{"formula": "Ta-Ni-Al compound TaNi6Al", "sg": "P4/mmm, no. 123", "xc": "GGA-PBEsol", "mean density of states in a window of roughly ±0.2 eV centred on EF [states/eV per atom]": 0.172, "shear modulus (VRH average) [GPa]": 117.2, "Hill-averaged Young's modulus [GPa]": 299.2, "stiffness matrix element C11 [GPa]": 337.9, "stiffness matrix element C12 [GPa]": 166.2, "stiffness matrix element C13 [GPa]": 170.2}
{"formula": "Ba2ScAsS5O", "sg": "I4mm, no. 107", "xc": "vdW-DF2", "mean density of states in a window of roughly ±0.4 eV centred on EF [states/eV per atom]": 0.706}
{"formula": "Li3ClI2", "sg": "Imm2", "case": "-0.75% biaxial strain in the (001) plane", "xc": "PET-OMat-S+D3(BJ) (machine-learned potential)", "E_strained − E_unstrained [meV per atom]": 0.166, "mean in-plane stress (negative in compression) [GPa]": -0.142}
{"formula": "Ba-Zn-Al compound Ba2Zn2Al", "sg": "Immm, no. 71", "xc": "PET-MAD-S 1.6 (machine-learned potential)", "bulk elastic modulus [GPa]": 27}
{"formula": "In5Al2P4As3", "sg": "R3m, no. 160", "case": "+1.6% biaxial strain in the (0001) plane", "xc": "r²SCAN", "average volume per atom [A^3/atom]": 25.9}
{"formula": "W3MoS2Se6", "sg": "P3m1, no. 156", "case": "-0.75% biaxial strain in the (0001) plane", "xc": "optPBE-vdW", "average volume per atom [A^3/atom]": 20.7}
{"formula": "ZrCuGe2 (zirconium copper germanide)", "sg": "P4/nmm, no. 129", "xc": "LDA", "formation energy from the elements [eV/atom]": -0.58}
{"formula": "ErPtBi", "sg": "F-43m", "xc": "GGA-PBEsol", "remark": "without LO-TO splitting", "ω_max(Γ) [cm⁻¹]": 124}